Simulation summary

tetragonal Hf3Zn2Al (P4/mmm) | r²SCAN | real permittivity ε′ at 633 nm: -0.65 | ε″(633 nm): 20
orthorhombic Y2Ni4Al3 (Cmce) | r²SCAN | real permittivity ε′ at 633 nm: -4.2 | ε″(633 nm): 20
tetragonal Ni4Pt5 (I4/mmm) | r²SCAN | real permittivity ε′ at 633 nm: -19 | ε″(633 nm): 26
NbCuSi (Pnma) | r²SCAN | real permittivity ε′ at 633 nm: 7.7 | ε″(633 nm): 20
AsSe (Pmma) | r2SCAN+rVV10 | real permittivity ε′ at 633 nm: 5.2 | ε″(633 nm): 3.3
tetragonal Pd3PtCu12 (P4/mmm) | r²SCAN | real permittivity ε′ at 633 nm: -11 | ε″(633 nm): 17
Ca2NiIrN2 (P42/mnm) | r²SCAN | real permittivity ε′ at 633 nm: -0.52 | ε″(633 nm): 6.3
HfTiSbAs (P-6m2) | r²SCAN | real permittivity ε′ at 633 nm: 6.0 | ε″(633 nm): 18
orthorhombic BaMg4Si2 (Cmmm) | r²SCAN | real permittivity ε′ at 633 nm: 7.0 | ε″(633 nm): 29
monoclinic Mg2Zn2Ga3 (C2/m) | r²SCAN | real permittivity ε′ at 633 nm: -27 | ε″(633 nm): 27
orthorhombic Y3GaTe2 (Immm) | r2SCAN+rVV10 | real permittivity ε′ at 633 nm: 3.2 | ε″(633 nm): 9.9
tetragonal La4Zn3Si (P4/mmm) | r²SCAN | real permittivity ε′ at 633 nm: -3.4 | ε″(633 nm): 22
PtIn5 (P21/m) | r²SCAN | real permittivity ε′ at 633 nm: -23 | ε″(633 nm): 25
cubic TiMnIrZn (F-43m) | r²SCAN | real permittivity ε′ at 633 nm: 6.4 | ε″(633 nm): 16
cubic MgTiPdZn (F-43m) | r²SCAN | real permittivity ε′ at 633 nm: -2.0 | ε″(633 nm): 14
monoclinic InTe5 (Cm) | r2SCAN+rVV10 | real permittivity ε′ at 633 nm: -21 | ε″(633 nm): 27